First-principles data

orthorhombic LiFeF4 in Cmmm, #65 by PBE+U (remark: not the ground state; doubtful) => hole effective mass mh* harmonically averaged over directions 1.972 m_0
orthorhombic Pb3ZrTi2O9 in Cmm2, #35, neutral O vacancy (VO) (next to 2 Ti), 30-atom supercell by mBJ => computed largest energy gap near the Fermi level 1.411 eV, computed energy separation between the highest filled and lowest empty states 1.381 eV
tetragonal Fe2ZnGe in P4/mmm, #123 by DFT (PBEsol) => electronic DOS in a window of about ±0.4 eV centered on the Fermi energy 1.106 states/eV per atom, degree of spin polarisation around EF -54.24 %, largest local spin magnetic moment μ_spin 0.793 μ_B
monoclinic LaYTaNbO8 in C2, #5 by LAK (remark: doubtful: it includes the strain energy of another functional's geometry) => ΔEf -3.59 eV/atom